Calculated properties

Task: estimate the r2SCAN on HSE06 geometries result for Ag on Si's site in diamond cubic Si (Fd-3m) (charge -2, spin 1/2, about C1 symmetry, nucleus: Si with 3 Si at 2.32 to 2.36 Å and 1 Ag at 2.44 Å, with the most spin).
Answer: atomic spin population (Voronoi partitioning) 0.245 electrons

Task: estimate the HSE06 result for interstitial Mo in monoclinic HfO₂ (charge -3, spin 1/2, about C1 symmetry, nucleus: Hf with 7 O at 2.10 to 2.28 Å and 1 Mo at 2.55 Å, 2.55 Å from the atom with the most spin) (remark: this charge is never the stable one).
Answer: atomic spin population (Voronoi partitioning) 0.175 electrons, s-projected spin magnetization within the atom's PAW sphere 0.002 electrons, PAW-sphere p spin population of the atom 0.004 electrons and d contribution to the site's PAW-sphere spin magnetisation 0.123 electrons

Q: What does HSE06 give for Mg on Si's site next to interstitial H in beta-Si3N4 (P63/m) (charge 0, spin 1/2, about Cs symmetry, nucleus: Si with 4 N at 1.74 Å, 3.3 Å from the atom with the most spin, mean of 2 alike)?
A: The atomic spin population (Voronoi partitioning) is -0.001 electrons, the PAW-sphere p spin population of the atom is -0.001 electrons and the d contribution to the site's PAW-sphere spin magnetisation is 0.001 electrons.

Task: estimate the PBEsol on HSE06 geometries result for Ge incorporated on the Si sublattice next to an O-site vacancy in low quartz (O₂Si) (charge +1, spin 1/2, about C1 symmetry, nucleus: Si with 4 O at 1.61 to 1.62 Å, 3.11 Å from the atom with the most spin) (remark: this charge is never the stable one).
Answer: atomic spin population (Voronoi partitioning) 0.010 electrons

Task: estimate the r2SCAN on HSE06 geometries result for Fe on Si's site in 4H-SiC (P63mc) (4H polytype, charge -1, spin 5/2, on the hexagonal site of Si, about C3v symmetry, nucleus: C with 4 Si at 1.88 to 1.89 Å, 4.76 Å from the atom with the most spin, mean of 3 alike).
Answer: atomic spin population (Voronoi partitioning) 0.017 electrons

Q: What does r2SCAN on HSE06 geometries give for C incorporated on the N sublattice next to a N-site vacancy in N₂OSi₂ (Cmc2₁) (charge -1, spin 1/2, about C1 symmetry, nucleus: C with 3 Si at 1.76 Å, part of the defect, 3.06 Å from the atom with the most spin)?
A: The atomic spin population (Voronoi partitioning) is -0.006 electrons.

Task: estimate the DD-PBE0 on HSE06 geometries result for a gallium–phosphorus divacancy in zincblende GaP (F4̄3m) (charge +2, spin 1, about Cs symmetry, nucleus: P with 4 Ga at 2.36 to 2.38 Å, 6.61 Å from the atom with the most spin, mean of 2 alike).
Answer: atomic spin population (Voronoi partitioning) 0.042 electrons

Task: estimate the DD-PBE0 on HSE06 geometries result for an O-site vacancy next to interstitial H in HfO₄Si (I4₁/amd) (charge -2, spin 1/2, about C1 symmetry, nucleus: Hf with 1 H at 2.02 Å and 7 O at 2.09 to 2.33 Å, 3.13 Å from the atom with the most spin).
Answer: atomic spin population (Voronoi partitioning) 0.174 electrons

Task: estimate the r2SCAN on HSE06 geometries result for Cl incorporated on the O sublattice next to an O-site vacancy in monoclinic O₂Zr (P2₁/c) (charge -2, spin 1/2, on the O site with 4 Zr at a mean 2.21 Å and the O site with 3 Zr at a mean 2.09 Å, about C1 symmetry, nucleus: Zr with 6 O at 2.10 to 2.30 Å, with the most spin).
Answer: atomic spin population (Voronoi partitioning) 0.211 electrons

Q: What does r2SCAN on HSE06 geometries give for Al incorporated on the Ti sublattice next to an O-site vacancy in anatase O₂Ti (I4₁/amd) (charge +2, spin 1/2, about C1 symmetry, nucleus: O with 3 Ti at 1.90 to 2.03 Å, 2.7 Å from the atom with the most spin) (remark: the defect's images may have set the spin's place)?
A: The atomic spin population (Voronoi partitioning) is 0.056 electrons.

Task: estimate the r2SCAN on HSE06 geometries result for a vacancy of Ge in diamond-cubic Ge (Fd-3m) (at the measured lattice, charge -1, spin 1/2, about Cs symmetry, nucleus: Ge with 4 Ge at 2.45 to 2.49 Å, 2.49 Å from the atom with the most spin) (remark: probably depends on the cell's size; sensitive to the k-mesh).
Answer: atomic spin population (Voronoi partitioning) 0.027 electrons

Q: What does HSE06 give for Hf incorporated on the In sublattice next to a Zn-site vacancy in GaInO₄Zn (P2/m) (Ga and Zn ordered in rows, charge 0, spin 1/2, on the In site with 6 O at a mean 2.19 Å, about C1 symmetry, nucleus: Hf with 7 O at 2.00 to 2.44 Å, part of the defect, 4.31 Å from the atom with the most spin) (remark: this charge is never the stable one)?
A: The atomic spin population (Voronoi partitioning) is 0.000 electrons.

Q: What does r2SCAN on HSE06 geometries give for an O interstitial in cassiterite (O₂Sn) (charge +1, spin 1/2, about C1 symmetry, nucleus: Sn with 6 O at 1.96 to 2.11 Å, 2.11 Å from the atom with the most spin)?
A: The atomic spin population (Voronoi partitioning) is 0.000 electrons.

Q: What does HSE06 give for a Si-site vacancy next to interstitial H in zincblende GeSi (F4̄3m) (an ordered alloy, charge -2, spin 1/2, about Cs symmetry, nucleus: Si with 4 Ge at 2.40 Å, 6.22 Å from the atom with the most spin, mean of 2 alike)?
A: The atomic spin population (Voronoi partitioning) is 0.008 electrons, the s-projected spin magnetization within the atom's PAW sphere is 0.001 electrons and the PAW-sphere p spin population of the atom is 0.003 electrons.